Computed values

- pristine Cu2O(111) after adsorption of 7.3 HCl/nm², removal of one surface atom as H2O(g), 1.24 nm² supercell: RPBE//r²SCAN+rVV10 (remark: not checked against measurements; a rebuilt layer, which a real surface needn't reach; an upper bound) energy cost of removal at the easiest site found, with any ligands abstracted from the surface 0.68 eV
- mixed H/F-terminated Ge(100)-(2×1), made from the one-H-per-dimer-atom surface by replacing 6.3 H per nm² with F, removal of one surface atom as GeF(g), 1.28 nm² supercell: HSE06//r²SCAN+rVV10 (remark: not checked against measurements; an upper bound) energy cost of removal at the easiest site found, with any ligands abstracted from the surface 4.21 eV
- diamond(111), with one H on each top C atom, after adsorbing 2.3 O per nm², removal of one surface atom as CO(g), 0.88 nm² supercell: rev-vdW-DF2//r²SCAN+rVV10 (remark: not checked against measurements; an upper bound) energy cost of removal at the easiest site found, with any ligands abstracted from the surface 4.98 eV
- restructured C54 TiSi2(001) with 23.0 O nm⁻² adsorbed on the initially bare surface, removal of one surface atom as Ti(g), 1.57 nm² supercell: rev-vdW-DF2//r²SCAN+rVV10 (remark: not checked against measurements; a rebuilt layer, which a real surface needn't reach; an upper bound) energy cost of removal at the easiest site found, with any ligands abstracted from the surface 8.05 eV
- ZrN(100) surface carrying 7.2 adsorbed oxygen atoms per nm², with no adsorbates beforehand, removal of one surface atom as ZrO2(g), 0.84 nm² supercell: r²SCAN+rVV10 (remark: not checked against measurements; a rebuilt layer, which a real surface needn't reach; an upper bound; the slab may be too thin) energy cost of removal at the easiest site found, with any ligands abstracted from the surface 9.36 eV
- 4H-SiC(000-1) terminated by one H per top-layer C atom, after adsorption of 6.1 O nm⁻², removal of one surface atom as Si(g), 0.98 nm² supercell: r²SCAN+rVV10 (remark: not checked against measurements; a rebuilt layer, which a real surface needn't reach; an upper bound; on the hexagonally stacked one of this polytype's two terraces; this coverage is unstable against its neighbours, or a lower structure was missed) energy cost of removal at the easiest site found, with any ligands abstracted from the surface 9.97 eV
- HF/hydroxylated m-ZrO2(001), θ(HF) = 1.9 nm⁻², bridging OH before adsorption 7.5 nm⁻², removal of one surface atom as H2O(g), 1.07 nm² supercell: rev-vdW-DF2//r²SCAN+rVV10 (remark: not checked against measurements; an upper bound) energy cost of removal at the easiest site found, with any ligands abstracted from the surface 1.09 eV
- Si(111)-(2×2) adatom/rest-atom model + 5.9 HBr/nm² (adsorbed on the bare surface), removal of one surface atom as SiBr2(g), 1.53 nm² supercell: HSE06//r²SCAN+rVV10 (remark: not checked against measurements; a rebuilt layer, which a real surface needn't reach; an upper bound) energy cost of removal at the easiest site found, with any ligands abstracted from the surface 1.34 eV
- Ag(100) + 3.0 F/nm² (adsorbed on the bare surface), removal of one surface atom as Ag(g), 1.33 nm² supercell: rev-vdW-DF2//r²SCAN+rVV10 (remark: not checked against measurements; an upper bound) energy cost of removal at the easiest site found, with any ligands abstracted from the surface 3.08 eV
- pristine GaAs(110) after adsorption of 0.7 HBr/nm², removal of one surface atom as GaBr(g), 1.35 nm² supercell: r²SCAN+rVV10 (remark: not checked against measurements; an upper bound) energy cost of removal at the easiest site found, with any ligands abstracted from the surface 2.90 eV
- GaN (10-10) slab with every top Ga bonded to one NH2 and every top N to one H, after swapping 6.1 NH2/nm² for F, removal of one surface atom as GaF3(g), 0.99 nm² supercell: RPBE//r²SCAN+rVV10 (remark: not checked against measurements; an upper bound) energy cost of removal at the easiest site found, with any ligands abstracted from the surface 5.40 eV
- pristine rutile SnO2(110) after substitution of 2 Br for each of 7.0 O/nm², removal of one surface atom as SnBr4(g), 1.29 nm² supercell: rev-vdW-DF2//r²SCAN+rVV10 (remark: not checked against measurements; a rebuilt layer, which a real surface needn't reach; an upper bound; sensitive to the slab's thickness) energy cost of removal at the easiest site found, with any ligands abstracted from the surface 1.19 eV
- OH-terminated a-Al2O3 (rearranged) after substitution of Cl for 3.6 OH per nm², removal of one surface atom as AlCl3(g), 1.11 nm² supercell: RPBE//r²SCAN+rVV10 (remark: not checked against measurements; a rebuilt layer, which a real surface needn't reach; an upper bound; one patch of a glass that a learned potential made) energy cost of removal at the easiest site found, with any ligands abstracted from the surface 4.68 eV
- bare HfO2(001) (monoclinic, rearranged, 8.5 HBr adsorbed per nm²), removal of one surface atom as H2O(g), 1.05 nm² supercell: r²SCAN+rVV10 (remark: not checked against measurements; a rebuilt layer, which a real surface needn't reach; an upper bound) energy cost of removal at the easiest site found, with any ligands abstracted from the surface 1.58 eV
- W(100) + 20.0 F/nm² (adsorbed on the bare surface), removal of one surface atom as WF6(g), 0.80 nm² supercell: RPBE//r²SCAN+rVV10 (remark: not checked against measurements; a rebuilt layer, which a real surface needn't reach; an upper bound; r2SCAN+rVV10's magnetism here may be an artefact) energy cost of removal at the easiest site found, with any ligands abstracted from the surface -1.24 eV
- Ru(10-10) + 4.4 Cl/nm² (adsorbed on the bare surface), removal of one surface atom as Ru(g), 0.92 nm² supercell: r²SCAN+rVV10 (remark: not checked against measurements; an upper bound; its electronic state is in doubt; r2SCAN+rVV10's magnetism here may be an artefact) energy cost of removal at the easiest site found, with any ligands abstracted from the surface 7.87 eV